Computed values

Formula & Space group & Case & Functional & γ_surf [J/m^2] \\
\hline
Cu1 Ge2 Sr1 Zn1 & I-4m2 & (100) surface plane, slab thickness = 8.5 Å & PBEsol & 1.0 \\